AuScO2 (P63/mmc) by an optimally tuned hybrid (PBE-based) → tuned short-range exact-exchange mixing parameter 31.8 %, Wannier spread Ω of the orbital used for tuning 1.33 Å²
tetragonal CuLiS<sub>4</sub>SnZn (001) surface (I-4, tetragonal) by r2SCAN+rVV10 (remark: may be polar) → E<sub>surf</sub> 1.3 J/m^2
orthorhombic NbO<sub>7</sub>Y<sub>3</sub> (Imma, orthorhombic) by r2SCAN → magnetic moment 0.0 μ_B/atom
tetragonal Cs<sub>3</sub>Li<sub>3</sub>RbTe<sub>3</sub> (P4/nmm, tetragonal) by r2SCAN+rVV10 → ⟨γ⟩_Wulff 0.17 J/m^2, fraction of the Wulff shape covered by the predominant {hkl} family 60 %, flatness of the equilibrium crystal shape 2.95, crystal elongation from the Wulff construction 1, formation energy of a 5 nm nanoparticle -1.036 eV atom⁻¹
double perovskite Sr2AlTaO6 (Fm-3m) by G0W0 from r2SCAN, before the exciton → calculated E<sub>g</sub> (G0W0, no excitonic correction) 5.98 eV
monoclinic Ag<sub>2</sub>F<sub>4</sub>Nb<sub>2</sub>O<sub>6</sub>Ti (Pc, monoclinic) by r2SCAN → crystallographic density D<sub>x</sub> 5.43 g/cm3, signed distance to the hull of all other phases (positive above) 106 meV atom⁻¹, cohesive energy 5.45 eV atom⁻¹
LiInN (P-6m2) by HSE06 → calculated minimum direct band gap 1.43 eV
tetragonal AgBa<sub>5</sub>OSi<sub>2</sub> (I4/mcm, tetragonal) by r2SCAN+rVV10 → elastic shear modulus 11 GPa, E 30 GPa
orthorhombic BiMg<sub>2</sub>O<sub>6</sub>V (Pnma, orthorhombic) by r2SCAN → E<sub>form</sub> -2.5 eV atom⁻¹
CrVO4-type InPO4 (Cmcm) by derived from a search for surface states (r2SCAN) → semilocal E<sub>g</sub>(surface)/E<sub>g</sub>(bulk) 94 %
orthorhombic CaNiO<sub>3</sub> (Pnma, orthorhombic) by r2SCAN+U → crystallographic density D<sub>x</sub> 4.73 g/cm3, signed distance to the hull of all other phases (positive above) 104 meV atom⁻¹, DOS at E<sub>F</sub> 0.26 per eV per atom
CsY2CuTe2Se2 (P3m1) by r2SCAN+rVV10 → elastic shear modulus 23 GPa, E 59 GPa
CuSbSe (Cm) by r2SCAN → crystallographic density D<sub>x</sub> 5.59 g/cm3, signed distance to the hull of all other phases (positive above) 32 meV atom⁻¹, cohesive energy 3.12 eV atom⁻¹
orthorhombic B<sub>7</sub>SiTi<sub>3</sub>W (Cmcm, orthorhombic) by PBEsol → elastic shear modulus 242 GPa, E 560 GPa
tetragonal Ni<sub>2</sub>Pt<sub>4</sub>Si<sub>3</sub> (I4/mmm, tetragonal) by r2SCAN → E<sub>form</sub> -0.6 eV atom⁻¹
Sc5As2 (Cmcm) by r2SCAN → E<sub>form</sub> -0.9 eV atom⁻¹